Computed values

## In2O3 in the amorphous phase, O atom (bonded to 3 In; 2.27 Å from the defect) at interstitial H (charge -1; as a hydroxyl; nearest metals In at 2.5 Å, In at 2.7 Å, In at 2.9 Å, In at 2.9 Å and In at 3.1 Å)
HSE06 on r2SCAN geometries results
remark: such values missed their lab check; a learned potential made the glass; the structure isn't a minimum in HSE06; it may ionize in a larger cell; metals trap two of the electrons, and in HSE06 such forms are almost never as stable as charge +1
electric quadrupole coupling constant C_Q of the O-17 nucleus: 5.27 MHz

## Nb [Im-3m, No. 229], V on Nb's site at the 1/2⟨111⟩ edge dislocation, slip vector 1/2⟨111⟩ on (110), line sense along ⟨112⟩, one defect per 8.0 Å of dislocation length
DFT-PBEsol results
shortest bond length of V at the dislocation core: 2.44 angstrom
Loewdin partial charge of the vanadium atom at the dislocation core: 0.33 e
distance r from the core center, most stable site: 0.8 angstrom
excess Voronoi volume of its most stable site in the clean dislocation core: -3.1 %

## m-O2Zr, Se substituting for O, on O bonded to 4 Zr at 2.21 Å on average, magnetization 1 μB per cell at charge +5 and 0 μB per cell at charge +4
DFT-r2SCAN results
remark: it has rearranged away from the named sites; one charge is never the lowest (negative U); an unsure charge correction; one charge would lose its carrier to a band; the host also self-traps holes; from an extrapolated curve; such barriers missed their lab check, and real ones can be far lower
Marcus-theory energy barrier to hole capture, initial charge +4: 0.37 eV

## HfO4Zr [Pc, No. 7], complex formed by an interstitial H atom and Ta substituting for Hf, total magnetization (μB): 1 for q = -1, 0 for q = -2, metastable minimum for q = -1
DD-r2SCAN results
remark: a lower electronic state was found; such values missed their lab check
relaxation energy in charge state -1, from the equilibrium geometry of charge state -2: 1.22 eV
Huang-Rhys parameter for charge state -1, from the relaxed geometry of charge state -2: 51
ħω_eff, charge state q = -1, along the -1/-2 configuration coordinate: 20 meV
relaxation energy in charge state -2, from the equilibrium geometry of charge state -1: 1.23 eV
Huang-Rhys parameter for charge state -2, from the relaxed geometry of charge state -1: 42
ħω_eff, charge state q = -2, along the -1/-2 configuration coordinate: 24 meV